Calculations on Fe2P-type Pd2Si(10-10) with an orthorhombic HfSi(001) overlayer with r²SCAN+rVV10 yield a work of separation per unit area of 3.21 J/m², a minimum interfacial distance of 2.31 angstrom and a contact potential difference Φ(HfSi) − Φ(Pd2Si) of -0.851 eV.
Calculations on Fm-3m Al(111) on Cmcm Hf3AlN(001) with r²SCAN+rVV10 yield a work of separation per unit area of 2.60 J/m², a minimum interfacial distance of 2.59 angstrom and a contact potential difference Φ(Al) − Φ(Hf3AlN) of 0.151 eV.
Calculations on face-centered cubic Au(110) with a hexagonal Nb2AlC(0001) overlayer, coincidence cell 3 with r²SCAN+rVV10 yield a work of separation per unit area of 3.93 J/m², a minimum interfacial distance of 2.68 angstrom and a contact potential difference Φ(Nb2AlC) − Φ(Au) of -0.301 eV.
With r²SCAN+rVV10, we obtain for cubic YNiBi(110) with an orthorhombic FeAl6(100) overlayer (remark: this method failed a lab check: work of separation) a work of separation per unit area of 2.33 J/m².
Calculations on cubic Ge(110) with a 2H delafossite AgAlO2(10-10) overlayer with r²SCAN+rVV10 yield a work of separation per unit area of 0.776 J/m², a minimum interfacial distance of 1.95 angstrom and an interface dipole potential of -0.285 eV.
With r²SCAN+rVV10, we obtain for Fm-3m Ar(111) on P63/mmc GaSe(0001) a work of separation per unit area of 0.138 J/m², a minimum interfacial distance of 4.05 angstrom and an interface dipole potential of -0.0920 eV.
With r²SCAN+rVV10, we obtain for fcc Cu(110) with a monoclinic Hf2Te(001) overlayer, coincidence cell 2 a work of separation per unit area of 1.86 J/m², a minimum interfacial distance of 2.62 angstrom and a contact potential difference Φ(Hf2Te) − Φ(Cu) of -1.11 eV.
Calculations on cubic CdTe(111)B with an α-Tl(0001) overlayer with r²SCAN+rVV10 (remark: this method failed a lab check: work of separation) yield a work of separation per unit area of 0.676 J/m².
Calculations on hexagonal MoTe2(0001) with a rhombohedral CdCN2(11-20) overlayer with r²SCAN+rVV10 yield a work of separation per unit area of 0.393 J/m², a minimum interfacial distance of 3.16 angstrom and an interface dipole potential of 0.254 eV.
Calculations on F-43m ZnS(110) on C2/c Y2SiO5(20-1) with r²SCAN+rVV10 yield a work of separation per unit area of 0.658 J/m², a minimum interfacial distance of 1.94 angstrom and an interface dipole potential of 1.09 eV.
Calculations on D019 Ti3Al(0001) with a hexagonal MoP(0001) overlayer with r²SCAN+rVV10 yield a work of separation per unit area of 5.12 J/m², a minimum interfacial distance of 2.49 angstrom and a contact potential difference Φ(MoP) − Φ(Ti3Al) of -0.191 eV.
With r²SCAN+rVV10, we obtain for trigonal CaMg2Bi2(0001) with a hexagonal Sr(10-10) overlayer, coincidence cell 2 (remark: this method failed a lab check: work of separation) a work of separation per unit area of 0.862 J/m².
With r²SCAN+rVV10, we obtain for hexagonal Mg(0001) with a monoclinic Ir4Si5(100) overlayer a work of separation per unit area of 2.22 J/m², a minimum interfacial distance of 2.55 angstrom and a contact potential difference Φ(Ir4Si5) − Φ(Mg) of 0.797 eV.
Calculations on α-W(111) with an orthorhombic Pd3Te2(010) overlayer, coincidence cell 4 with r²SCAN+rVV10 yield a work of separation per unit area of 3.63 J/m², a minimum interfacial distance of 2.61 angstrom and a contact potential difference Φ(Pd3Te2) − Φ(W) of 0.488 eV.
Calculations on I41md NbAs(101) on I-4 BPO4(100) with r²SCAN+rVV10 (remark: this method failed a lab check: work of separation) yield a work of separation per unit area of 0.380 J/m².
Calculations on Fm-3m Cs2TeBr6(100) on Cmc21 Bi2GeO5(100) with r²SCAN+rVV10 yield a work of separation per unit area of 0.179 J/m², a minimum interfacial distance of 2.89 angstrom and an interface dipole potential of -0.253 eV.
With r²SCAN+rVV10, we obtain for tetragonal SmSF(001) with a body-centered cubic K(100) overlayer (remark: this method failed a lab check: work of separation) a work of separation per unit area of 0.497 J/m².
Calculations on tetragonal Mo3B2(100) with a tetragonal HfSiS(001) overlayer with r²SCAN+rVV10 yield a work of separation per unit area of 1.64 J/m², a minimum interfacial distance of 2.13 angstrom and a contact potential difference Φ(HfSiS) − Φ(Mo3B2) of 0.163 eV.
Calculations on α-Li2O(111) with a cubic NbN(100) overlayer with r²SCAN+rVV10 (remark: this method failed a lab check: work of separation) yield a work of separation per unit area of 0.795 J/m².
Calculations on I4/mmm Ba4As2O(110) on R-3 BiI3(01-12) with r²SCAN+rVV10 yield a work of separation per unit area of 0.778 J/m², a minimum interfacial distance of 2.64 angstrom and an interface dipole potential of -2.79 eV.
With r²SCAN+rVV10, we obtain for fcc Cu(100) with a cubic LaMg(100) overlayer a work of separation per unit area of 2.31 J/m², a minimum interfacial distance of 2.78 angstrom and a contact potential difference Φ(LaMg) − Φ(Cu) of -2.08 eV.
With r²SCAN+rVV10, we obtain for face-centered cubic Au(111) with an orthorhombic V2B3(010) overlayer a work of separation per unit area of 3.41 J/m², a minimum interfacial distance of 2.58 angstrom and a contact potential difference Φ(V2B3) − Φ(Au) of -1.08 eV.
With r²SCAN+rVV10, we obtain for P63/mmc Nb2GaC(0001) on P4/mmm MnIr(101) a work of separation per unit area of 5.42 J/m², a minimum interfacial distance of 2.54 angstrom and a contact potential difference Φ(Nb2GaC) − Φ(MnIr) of -0.163 eV.
With r²SCAN+rVV10, we obtain for Ru(0001) on a TaN-terminated TaN(10−11) (tungsten carbide type) substrate an interface separation energy of 4.10 J/m², a W_adh (upper limit 2 × metal surface energy) of 4.10 J/m², an equilibrium contact angle of 74.6 ° and an interface spacing of 2.07 angstrom.
Calculations on cubic GaP(110) with a cubic SrS(100) overlayer with r²SCAN+rVV10 yield a work of separation per unit area of 0.384 J/m², a minimum interfacial distance of 2.38 angstrom and an interface dipole potential of -1.12 eV.
Calculations on cubic BaS(100) with a bct In(001) overlayer, coincidence cell 2 with r²SCAN+rVV10 (remark: this method failed a lab check: work of separation) yield a work of separation per unit area of 0.554 J/m².
With r²SCAN+rVV10, we obtain for cubic Ge(110) with a monoclinic Cu2SnS3(010) overlayer a work of separation per unit area of 1.77 J/m², a minimum interfacial distance of 2.35 angstrom and an interface dipole potential of 0.498 eV.
Calculations on orthorhombic Si2CN4(100) with a cubic MnS(100) overlayer with r²SCAN+rVV10 yield a work of separation per unit area of 0.726 J/m², a minimum interfacial distance of 2.02 angstrom and an interface dipole potential of -1.27 eV.
With r²SCAN+rVV10, we obtain for tetragonal NbTe4(110) with a hexagonal Nb2AlC(10-10) overlayer a work of separation per unit area of 1.19 J/m², a minimum interfacial distance of 2.61 angstrom and a contact potential difference Φ(Nb2AlC) − Φ(NbTe4) of 0.171 eV.
Calculations on cubic Si(100) with a trigonal Pr2O2S(01-11) overlayer, coincidence cell 3 with r²SCAN+rVV10 yield a work of separation per unit area of 1.09 J/m², a minimum interfacial distance of 1.71 angstrom and an interface dipole potential of -1.61 eV.
Calculations on I41md TaAs(103) on R-3 ZnTiO3(10-14) with r²SCAN+rVV10 (remark: this method failed a lab check: work of separation) yield a work of separation per unit area of 1.17 J/m².
Calculations on cubic PbS(110) with an orthorhombic Sr2SnS4(100) overlayer with r²SCAN+rVV10 yield a work of separation per unit area of 0.633 J/m², a minimum interfacial distance of 2.87 angstrom and an interface dipole potential of -0.949 eV.